DFT results

compound; symmetry; functional; result
orthorhombic Ba8RhPd2Pt; Cmmm; r²SCAN; "width of the energy range where the principal components of Re ε differ in sign 0.00 eV; mean imaginary part of the interband dielectric function from 800 to 2500 nm 21"
monoclinic Sr3Pd4Ga2; C2/m; r²SCAN; "plasma frequency 4.02 eV; rms Fermi velocity ⟨v_F²⟩^(1/2) 5.68 ×10⁵ m/s; ρλ 18.7 ×10⁻¹⁶ Ω m²; smallest intraband plasma frequency 2.19 eV; maximum Drude plasma frequency 5.58 eV; ρ_0λ along the best axis 10.9 ×10⁻¹⁶ Ω m²"
monoclinic Sr2HgNpO6; C2/m; r²SCAN shifted to the HSE06 gap; "photon energy at which the direct absorption coefficient reaches 1 μm⁻¹ 3.29 eV; theoretical offset of the absorption onset above the band gap 0.54 eV; photon energy at which the direct absorption coefficient reaches 10 μm⁻¹ 3.79 eV; direct contribution to the absorption coefficient at 589 nm 0.00 per μm; theoretical maximum power conversion efficiency of a 0.5 μm thick solar cell from direct absorption 2.9 %"
Zr2V17; R-3m; r²SCAN; volume per atom 15 Å3/atom
triclinic C16H11AgF2N3O2P; P-1; r²SCAN+rVV10; "2p orbital population per F atom (occupied states) 5.5; fluorine 2p band centre (filled states only, valence band top at zero) -6.58 eV"
monoclinic MnSbTe2I; C2/m; r²SCAN+rVV10; "3d orbital population per Mn atom (occupied states) 5.4; manganese 3d band centre (filled states only, valence band top at zero) -3.18 eV; 5s orbital population per Sb atom (occupied states) 1.9; antimony 5s band centre (filled states only, valence band top at zero) -8.83 eV; 5p orbital population per Sb atom (occupied states) 2.7; 5s orbital population per Te atom (occupied states) 1.9"
Mg8AgAu2; C2/m; r²SCAN; "average partial charge on magnesium by Bader partitioning 1.33 e; average partial charge on silver by Bader partitioning -3.15 e; average partial charge on gold by Bader partitioning -3.74 e"
Zr4RhZn; I422; r²SCAN; "average partial charge on zirconium by Bader partitioning 0.77 e; average partial charge on rhodium by Bader partitioning -1.85 e; average partial charge on zinc by Bader partitioning -1.22 e"
rhombohedral TlPrTe2; R-3m; r²SCAN+rVV10; "electron effective mass in the ab plane 0.40 m_0; effective electron mass in the c direction 2.8 m_0"
monoclinic Y3Pd4Zn2; C2/m; r²SCAN; formation energy -0.8 eV atom⁻¹
monoclinic PtF5; P2_1/c; r²SCAN+rVV10; D(E_F) 0.45 per eV per atom
rhombohedral BaCeO3; R-3c; r²SCAN; "2p orbital population per O atom (occupied states) 4.9; oxygen 2p band centre (filled states only, valence band top at zero) -1.38 eV"
orthorhombic TlBa2Cu2CmO7; Pmm2; r²SCAN+U; "closest Cu–O contact distance 1.95 Å; closest Tl–O contact distance 2.11 Å; shortest Cm–O bond length 2.46 Å; closest Ba–O contact distance 2.63 Å"
C12H12N6O8; P21/c; r²SCAN+rVV10; "2p orbital population per C atom (occupied states) 2.3; carbon 2p band centre (filled states only, valence band top at zero) -6.01 eV; 1s orbital population per H atom (occupied states) 0.6; hydrogen 1s band centre (filled states only, valence band top at zero) -6.57 eV; 2p orbital population per O atom (occupied states) 4.6; oxygen 2p band centre (filled states only, valence band top at zero) -3.07 eV"
hexagonal Pd2SnSb; P-6m2; r²SCAN; "plasma frequency 6.34 eV; rms Fermi velocity ⟨v_F²⟩^(1/2) 9.56 ×10⁵ m/s; ρλ 11.9 ×10⁻¹⁶ Ω m²; smallest intraband plasma frequency 5.78 eV; maximum Drude plasma frequency 6.60 eV; ρ_0λ along the best axis 11.3 ×10⁻¹⁶ Ω m²"
trigonal KNaCeF6; P-3; r²SCAN; theoretical band-gap energy 2.8 eV